DFT results

transition-state theory on HSE06-D3(BJ)//r2SCAN+rVV10 gives the reaction N-H* + Ti(NMe2)4 → N-Ti(NMe2)3* + HNMe2 (first ligand exchange) on Si(100)-2×1 surface with one NH2 and one H per dimer and all NH2 groups aligned on one side of the row (simulation cell of area 1.18 nm²) (remark: r2SCAN+rVV10 missed its lab check on barriers) a lg(k/s⁻¹) for passage over the barrier from the adsorbed state at 100 °C of 6.3, a lg(k/s⁻¹) for passage over the barrier from the adsorbed state at 200 °C of 7.7, a lg(k/s⁻¹) for passage over the barrier from the adsorbed state at 300 °C of 8.6 and a lg(k/s⁻¹) for passage over the barrier from the adsorbed state at 400 °C of 9.3. transition-state theory on rev-vdW-DF2//r2SCAN+rVV10 predicts that the ligand transfer F* + AlCl2(CH3) → Cl* + AlFCl(CH3), which hands Cl to a top Hf atom (originally bonded to 6 F) on HfF4(100) (1.52 nm² cell) (remark: r2SCAN+rVV10 missed its lab check on barriers; the products lie above the transition state) has a log k (k in s⁻¹) for barrier crossing from the initial state at 150 °C of 10.8, a log k (k in s⁻¹) for barrier crossing from the initial state at 250 °C of 11.1 and a log k (k in s⁻¹) for barrier crossing from the initial state at 350 °C of 11.2. transition-state theory on RPBE//r2SCAN+rVV10 predicts that the etch step (*O)SiF3 + *Si-F → *O-*Si + SiF4(g) (SiF4 leaving, with a neighbour's F; once the site has reacted with 1 HF) on α-quartz SiO2(0001) surface with 9.7 F atoms/nm² (in-plane cell area of 1.44 nm²) (remark: r2SCAN+rVV10 missed its lab check on barriers) has a base-10 logarithm of the rate constant k (s⁻¹) for crossing the activation barrier at 25 °C of -38.6, a base-10 logarithm of the rate constant k (s⁻¹) for crossing the activation barrier at 250 °C of -17.1 and a base-10 logarithm of the rate constant k (s⁻¹) for crossing the activation barrier at 600 °C of -5.6. transition-state theory on rev-vdW-DF2//r2SCAN+rVV10 gives the reaction N-W(NtBu)2(NMe2)* + NH3 + NH3 → N-W(NtBu)2(NH2)* + HNMe2 + NH3 (co-reactant's ligand exchange; following N-H* + W(NtBu)2(NMe2)2 → N-W(NtBu)2(NMe2)* + HNMe2; the grafted W is bonded to one NH of the surface) on β-Si3N4(0001) with 6.0 NH2 and 6.0 NH per nm² (1.50 nm² cell) (remark: r2SCAN+rVV10 missed its lab check on barriers; a higher saddle may lie on the way) a lg(k/s⁻¹) for passage over the barrier from the adsorbed state at 100 °C of -13.0, a lg(k/s⁻¹) for passage over the barrier from the adsorbed state at 200 °C of -8.2, a lg(k/s⁻¹) for passage over the barrier from the adsorbed state at 300 °C of -5.1 and a lg(k/s⁻¹) for passage over the barrier from the adsorbed state at 400 °C of -2.9. transition-state theory on rev-vdW-DF2//r2SCAN+rVV10 predicts that the reaction SiH3* → SiH2* + H* (decomposition of an adsorbed fragment; the group's H moves to a surface Ga atom that is three or more bonds from its site, and its Si atom bonds to a surface N atom that is two bonds from its site) at two bonded surface atoms (Ga-H and N-SiH3) on otherwise unpassivated GaN(10-10) surface (surface supercell of 1.32 nm²) (remark: r2SCAN+rVV10 missed its lab check on barriers) has a log₁₀ of the first-order rate constant for barrier crossing at 700 °C, in s⁻¹ of 6.4, a log₁₀ of the first-order rate constant for barrier crossing at 900 °C, in s⁻¹ of 7.4 and a log₁₀ of the first-order rate constant for barrier crossing at 1100 °C, in s⁻¹ of 8.1. transition-state theory on HSE06-D3(BJ)//r2SCAN+rVV10 with a ωB97M-V cluster correction predicts that the etch step (*Ge)2(*GeH)Ge(SH) + HF(g) + HF(g) → (*Ge)2GeF(SH) + *GeH2 + HF(g) (HF breaking the Ge-Ge dimer bond, with a second HF as the proton's relay) on Ge(100)-(2×1), with one SH and one H on each dimer, and every SH on the same side of the row (at a site where one Ge atom starts bonded to S at 2.26, Ge at 2.45, Ge at 2.46, Ge at 2.50 Å, 1.28 nm² cell) (remark: r2SCAN+rVV10 missed its lab check on barriers; the relay never takes the proton) has a lg(k/s⁻¹) at 25 °C, reactant already adsorbed of -15.5, a lg(k/s⁻¹) at 250 °C, reactant already adsorbed of -3.1 and a lg(k/s⁻¹) at 600 °C, reactant already adsorbed of 3.5. transition-state theory on r2SCAN+rVV10 predicts that the reaction O-H* + WF6 → O-WF5* + HF (first ligand exchange) on Si0.5Ge0.5(100) bearing OH at every dimer Si and H at every dimer Ge, on alternate sides of the dimer row (surface supercell of 1.22 nm²) (remark: this method missed its lab check on barriers; one random arrangement of the alloy) has a common logarithm of the rate constant in s⁻¹ for the adsorbed reactant to cross the barrier at 300 °C of 8.4 and a common logarithm of the rate constant in s⁻¹ for the adsorbed reactant to cross the barrier at 400 °C of 9.1. transition-state theory on rev-vdW-DF2//r2SCAN+rVV10 predicts that the ligand transfer F* + SiCl2(CH3)2 → Cl* + SiFCl(CH3)2, which hands Cl to a top In atom (originally bonded to 3 O and 3 F) on surface-fluorinated bixbyite In2O3(111) (F coverage: 3.4 atoms/nm²) (cell area 1.78 nm²) (remark: r2SCAN+rVV10 missed its lab check on barriers; the reagent may bind far more strongly at the surface's O) has a lg(k/s⁻¹) at 150 °C, reactant already adsorbed of 1.3, a lg(k/s⁻¹) at 250 °C, reactant already adsorbed of 3.2 and a lg(k/s⁻¹) at 350 °C, reactant already adsorbed of 4.5. transition-state theory on HSE06-D3(BJ)//r2SCAN+rVV10 predicts that the reaction GaCl3(g) → GaCl2* + Cl* (dissociative adsorption; GaCl2 goes to the Sb atom and Cl to the In atom) at two bonded surface atoms (bare In and bare Sb) on clean InSb(110) surface (surface supercell of 1.80 nm²) (remark: r2SCAN+rVV10 missed its lab check on barriers) has a common logarithm of the rate constant in s⁻¹ for the adsorbed reactant to cross the barrier at 300 °C of 5.4, a common logarithm of the rate constant in s⁻¹ for the adsorbed reactant to cross the barrier at 400 °C of 6.5 and a common logarithm of the rate constant in s⁻¹ for the adsorbed reactant to cross the barrier at 500 °C of 7.3. transition-state theory on RPBE//r2SCAN+rVV10 gives the reaction As (adatom) + P (top layer) → As (top layer) + P (adatom) (an adatom's exchange into the top layer) on clean InP(110) surface (surface supercell of 1.47 nm²) (remark: not checked against measurements) a log₁₀ of the first-order rate constant for barrier crossing at 400 °C, in s⁻¹ of 7.6, a log₁₀ of the first-order rate constant for barrier crossing at 550 °C, in s⁻¹ of 8.6 and a log₁₀ of the first-order rate constant for barrier crossing at 700 °C, in s⁻¹ of 9.2. transition-state theory on RPBE//r2SCAN+rVV10 predicts that the reaction O-H* + (O)2Si(OEt)2* → (O)3Si(OEt)* + EtOH (later ligand exchange; following O-H* + Si(OEt)4 → O-Si(OEt)3* + EtOH and then O-H* + O-Si(OEt)3* → (O)2Si(OEt)2* + EtOH; the grafted Si is bonded to two O of the surface) on hydroxylated α-Al2O3(0001) (15.3 bridging OH nm⁻²) (simulation cell of area 1.37 nm²) (remark: r2SCAN+rVV10 missed its lab check on barriers) has a base-10 logarithm of the rate constant in s⁻¹ for crossing the activation barrier at 100 °C of -1.1, a base-10 logarithm of the rate constant in s⁻¹ for crossing the activation barrier at 200 °C of 1.9, a base-10 logarithm of the rate constant in s⁻¹ for crossing the activation barrier at 300 °C of 3.8 and a base-10 logarithm of the rate constant in s⁻¹ for crossing the activation barrier at 400 °C of 5.2. transition-state theory on rev-vdW-DF2//r2SCAN+rVV10 predicts that the reaction WCl5 → WCl4* + Cl* (dissociative adsorption) on pristine Nb(110) surface (surface supercell of 1.23 nm²) (remark: r2SCAN+rVV10 missed its lab check on barriers) has a common logarithm of the rate constant in s⁻¹ for the adsorbed reactant to cross the barrier at 100 °C of 11.5, a common logarithm of the rate constant in s⁻¹ for the adsorbed reactant to cross the barrier at 200 °C of 11.8, a common logarithm of the rate constant in s⁻¹ for the adsorbed reactant to cross the barrier at 300 °C of 11.9 and a common logarithm of the rate constant in s⁻¹ for the adsorbed reactant to cross the barrier at 400 °C of 12.1. transition-state theory on rev-vdW-DF2//r2SCAN+rVV10 gives the reaction PH2* → PH* + H* (decomposition of an adsorbed fragment; the group's H moves to a surface Si atom that is two bonds from its site) at the two atoms of one dimer (Si-PH2 and Si-H) on otherwise clean Si(001)-2×1 with one C atom in the nearest like top site not bonded to the site (surface supercell of 2.36 nm²) (remark: r2SCAN+rVV10 missed its lab check on barriers; a bare dimer is flat rather than buckled in some state) a log₁₀ of the first-order rate constant for barrier crossing at 400 °C, in s⁻¹ of 5.5, a log₁₀ of the first-order rate constant for barrier crossing at 600 °C, in s⁻¹ of 7.1, a log₁₀ of the first-order rate constant for barrier crossing at 800 °C, in s⁻¹ of 8.2 and a log₁₀ of the first-order rate constant for barrier crossing at 1000 °C, in s⁻¹ of 8.9. transition-state theory on r2SCAN+rVV10 predicts that the reaction O-H* + O-Mg(C5H5)* → (O)2Mg* + CpH (later ligand exchange; following O-H* + MgCp2 → O-Mg(C5H5)* + CpH; the grafted Mg is bonded to two O and one OH of the surface) on hydroxylated HfO2(-111) of the monoclinic phase, with 2.3 terminal and 2.3 bridging OH groups per nm² (simulation cell of area 1.31 nm²) (remark: this method missed its lab check on barriers; the products lie above the transition state) has a base-10 logarithm of the rate constant in s⁻¹ for crossing the activation barrier at 100 °C of -3.7, a base-10 logarithm of the rate constant in s⁻¹ for crossing the activation barrier at 200 °C of -0.3, a base-10 logarithm of the rate constant in s⁻¹ for crossing the activation barrier at 300 °C of 1.8 and a base-10 logarithm of the rate constant in s⁻¹ for crossing the activation barrier at 400 °C of 3.3. transition-state theory on RPBE//r2SCAN+rVV10 gives the reaction NH2* → NH* + H* (ligand's decomposition on a metal; following NH3 → NH2* + H) on pristine Al(111) surface (surface supercell of 1.10 nm²) (remark: not checked against measurements) a log₁₀ of the first-order rate constant for barrier crossing at 100 °C, in s⁻¹ of -2.0, a log₁₀ of the first-order rate constant for barrier crossing at 200 °C, in s⁻¹ of 1.2, a log₁₀ of the first-order rate constant for barrier crossing at 300 °C, in s⁻¹ of 3.3 and a log₁₀ of the first-order rate constant for barrier crossing at 400 °C, in s⁻¹ of 4.8. transition-state theory on rev-vdW-DF2//r2SCAN+rVV10 predicts that the reaction O-H* + O-SnCl3* → (O)2SnCl2* + HCl (later ligand exchange; following O-H* + SnCl4 → O-SnCl3* + HCl; the grafted Sn is bonded to one O and one OH of the surface) on hydroxylated rutile SnO2(110), with 4.7 terminal OH and 4.7 bridging OH per nm² (1.29 nm² cell) (remark: r2SCAN+rVV10 missed its lab check on barriers; sensitive to the slab's thickness; the products lie above the transition state) has a log₁₀ of the first-order rate constant for barrier crossing at 100 °C, in s⁻¹ of 2.3, a log₁₀ of the first-order rate constant for barrier crossing at 200 °C, in s⁻¹ of 4.5, a log₁₀ of the first-order rate constant for barrier crossing at 300 °C, in s⁻¹ of 5.9 and a log₁₀ of the first-order rate constant for barrier crossing at 400 °C, in s⁻¹ of 6.9. transition-state theory on r2SCAN+rVV10 predicts that the reaction AsH2C(CH3)3(g) + Cl* → AsHC(CH3)3* + HCl(g) (exchange with a surface group; the molecule's H atom bonds to the surface group's Cl atom, and the rest of the molecule stays on the surface) at a surface In atom at the trench's edge on otherwise clean InAs(001)-β2(2×4) (a neighbouring As bears H, 2.96 nm² cell) (remark: not checked against measurements; a lower path may exist; the products lie above the transition state; the saddle may be that of another motion) has a common logarithm of the rate constant in s⁻¹ for the adsorbed reactant to cross the barrier at 400 °C of 3.6, a common logarithm of the rate constant in s⁻¹ for the adsorbed reactant to cross the barrier at 550 °C of 5.5 and a common logarithm of the rate constant in s⁻¹ for the adsorbed reactant to cross the barrier at 700 °C of 6.7. transition-state theory on r2SCAN+rVV10 predicts that the reaction N2H4(g) → NH2* + NH2* (dissociative adsorption; NH2 goes to the Al atom and NH2 to the N atom) at two bonded surface atoms (bare Al and bare N) on clean AlN(10-10) surface (surface supercell of 1.23 nm²) (remark: this method missed its lab check on barriers; a lower path may exist; a spin crossing wasn't calculated; one fragment hasn't reached its own site) has a common logarithm of the rate constant in s⁻¹ for the adsorbed reactant to cross the barrier at 1100 °C of 10.7, a common logarithm of the rate constant in s⁻¹ for the adsorbed reactant to cross the barrier at 1350 °C of 11.5 and a common logarithm of the rate constant in s⁻¹ for the adsorbed reactant to cross the barrier at 1600 °C of 12.0. transition-state theory on r2SCAN+rVV10 gives the reaction O-H* + (O)2Zr(NEtMe)2* → (O)3Zr(NEtMe)* + HNEtMe (later ligand exchange; following O-H* + Zr(NEtMe)4 → O-Zr(NEtMe)3* + HNEtMe and then O-H* + O-Zr(NEtMe)3* → (O)2Zr(NEtMe)2* + HNEtMe; the grafted Zr is bonded to four O of the surface) on hydroxylated m-ZrO2(-111) with 4.5 bridging OH per nm² (simulation cell of area 1.33 nm²) (remark: this method missed its lab check on barriers; may be largely strain; the products lie above the transition state) a lg(k/s⁻¹) from an intermediate at 100 °C of 4.4, a lg(k/s⁻¹) from an intermediate at 200 °C of 6.1, a lg(k/s⁻¹) from an intermediate at 300 °C of 7.2 and a lg(k/s⁻¹) from an intermediate at 400 °C of 8.0. transition-state theory on rev-vdW-DF2//r2SCAN+rVV10 gives the reaction Si2Cl6 → SiCl3* + SiCl3* (dissociative adsorption; SiCl3 = trichlorosilyl) on bare anatase TiO2(101) (1.16 nm² cell) (remark: r2SCAN+rVV10 missed its lab check on barriers) a lg(k/s⁻¹) for passage over the barrier from the adsorbed state at 300 °C of 2.7 and a lg(k/s⁻¹) for passage over the barrier from the adsorbed state at 400 °C of 4.3. transition-state theory on r2SCAN+rVV10 predicts that the reaction SiH3* → SiH2* + H* (decomposition of an adsorbed fragment; the group's H moves to a surface C atom that is bonded to its site) at the two atoms of one dimer (C-SiH3 and bare C) on otherwise H-covered diamond(001)-2×1 (1.01 nm² cell) (remark: this method missed its lab check on barriers) has a log₁₀ of the first-order rate constant for barrier crossing at 700 °C, in s⁻¹ of 8.2, a log₁₀ of the first-order rate constant for barrier crossing at 900 °C, in s⁻¹ of 9.0 and a log₁₀ of the first-order rate constant for barrier crossing at 1100 °C, in s⁻¹ of 9.6. transition-state theory on rev-vdW-DF2//r2SCAN+rVV10 predicts that the reaction S (adatom) + Si (top layer) → S (top layer) + Si (adatom) (an adatom's exchange into the top layer) on adsorbate-free Si(001)-(2×1) strained biaxially by +3.0% in the surface plane (surface supercell of 2.51 nm²) (remark: not checked against measurements; a bare dimer is flat rather than buckled in some state; a lower path may exist; a structure isn't fully relaxed; on this stretched face a flat dimer may be lower) has a base-10 logarithm of the rate constant (s⁻¹) at 400 °C, with an intermediate as the initial state of -1.2, a base-10 logarithm of the rate constant (s⁻¹) at 600 °C, with an intermediate as the initial state of 2.1, a base-10 logarithm of the rate constant (s⁻¹) at 800 °C, with an intermediate as the initial state of 4.2 and a base-10 logarithm of the rate constant (s⁻¹) at 1000 °C, with an intermediate as the initial state of 5.7. transition-state theory on r2SCAN+rVV10 gives the reaction O-H* + MoO2Cl2 → O-MoO2Cl* + HCl (first ligand exchange) on hydroxylated wurtzite ZnO(10-10), with 3.0 terminal OH, 3.0 bridging OH and 3.0 H2O per nm² (1.34 nm² cell) (remark: this method missed its lab check on barriers; other bonds change too; the products lie above the transition state) a lg(k/s⁻¹) for passage over the barrier from the adsorbed state at 100 °C of 7.1, a lg(k/s⁻¹) for passage over the barrier from the adsorbed state at 200 °C of 8.4, a lg(k/s⁻¹) for passage over the barrier from the adsorbed state at 300 °C of 9.3 and a lg(k/s⁻¹) for passage over the barrier from the adsorbed state at 400 °C of 9.9. transition-state theory on ωB97M-V//r2SCAN+rVV10 predicts that the reaction CH3* + H* → CH4(g) (recombinative desorption) at two bonded surface atoms (In-CH3 and N-H) on otherwise clean GaN(10-10) (1.32 nm² cell) (remark: r2SCAN+rVV10 missed its lab check on barriers) has a log₁₀ of the first-order rate constant for barrier crossing at 700 °C, in s⁻¹ of -1.4, a log₁₀ of the first-order rate constant for barrier crossing at 900 °C, in s⁻¹ of 1.0 and a log₁₀ of the first-order rate constant for barrier crossing at 1100 °C, in s⁻¹ of 2.8.